Simulation summary

pristine bixbyite In2O3(111), etch step *OH + *OH → *O + H2O(g) (H2O forming from OH and a neighbouring OH; once the site has reacted with 2 HF), 1.78 nm² cell / r2SCAN+rVV10 (remark: the initial surface may have a lower form) / calculated initial thin-slab band gap including surface states: 1.38 eV
alpha-Al2O3, Ge–N complex (GeAl–NO), charge -1, spin 1/2, about C1 symmetry, nucleus: O with 3 Al at 1.81 to 1.94 Å and 1 Ge at 2.20 Å, 2.2 Å from the atom with the most spin / HSE06 hybrid DFT (remark: this charge is never the stable one) / PAW-sphere p spin population of the atom: 0.038 electrons
Pca2_1 HfO2 (111) slab in vacuum (5 cation layers), polar axis c, with 3 HCl taken up on each face per 45 Å² cell / r2SCAN+rVV10 (remark: not checked against measurements) / cation layer 1–2 spacing change vs. bulk (layer 1 at the positive polar face): -0.1 % / cation layer 2–3 spacing change vs. bulk (layer 1 at the positive polar face): 0.9 %
adsorbate-free Ru(0001), C atom (bonded to O and 2 C; one of 3 alike) of intact adsorbed Ru(acac)3, coverage 0.63 per nm² / r2SCAN on r2SCAN+rVV10 geometries (remark: partly dissociated, with a bond stretched by over 18%) / atoms-in-molecules (AIM) charge on C in the ground state: 0.72 e / QTAIM charge of C in the presence of the core hole, including the hole's charge: -0.46 e / number of electrons gained by the adsorbate on core-hole formation from Bader analysis, which overestimates the charge transfer: 0.93 / initial-state C 1s CLS range over like atoms (max − min): 0.17 eV
NbF5* ⟶ NbF4* + F* on a 13.7 nm⁻² F-precovered, Si-terminated NbSi2(10-12) surface, 1.53 nm² cell / harmonic transition-state theory on RPBE//rev-vdW-DF2 (remark: the surface itself rearranges; an adsorbed state may be short-lived; it may split as it lands; the layer rearranges into a higher form than its reference, and a lower one may exist; may include a further rebuilding of the surface; no saddle, and the path may rise further; may be too fast, as any rise to the separated fragments isn't counted; the reactant is unbound in this method, so this means little) / log10 k_fwd (s⁻¹) at 200 °C: -37.2 / log10 k_fwd (s⁻¹) at 300 °C: -29.0 / log10 k_fwd (s⁻¹) at 400 °C: -23.3
anatase (O2Ti), substitutional Mn impurity at the Ti site (MnTi), net spin 4 μB at charge -1 and 5 μB at charge -2 / r2SCAN meta-GGA (remark: one charge would lose its carrier to a band; such energies were too low in their lab check) / E_opt (vertical), electron photoionization to the conduction band from charge -2: 0.79 eV
hydroxylated α-cristobalite SiO2(101) (single silanols, 4.9 OH/nm²), band of the O-H stretch of weakly hydrogen-bonded OH bonded to Si (the higher in wavenumber of 2 such; 2 modes per cell) at the reacting site before the step O-H* + RuCp2 → O-Ru(C5H5)* + CpH, 1.6 nm² cell / DFT (PBEsol) (remark: not checked against measurements; rough, from few k-points) / in-plane IR intensity per cell (x + y): 790 km/mol
defect complex of an oxygen vacancy and an added sulfur atom near the a-La2O3/a-SiO2 heterointerface, 1.8 Å into the amorphous La2O3 from interface 1 / r2SCAN meta-GGA (remark: one site in one model; the defect moves or rebonds away from this site; a lower structure may be missing; includes a wider rearrangement of the stack; its depth differs with its charge; not checked against measurements) / passivation reaction energy (negative if exothermic) exchanging atoms with orthorhombic S8, Fermi level at mid-gap of amorphous La2O3: -1.67 eV / reaction energy of defect + H2S → passivated defect + H2 (negative if exothermic), Fermi level at mid-gap of amorphous La2O3: -1.39 eV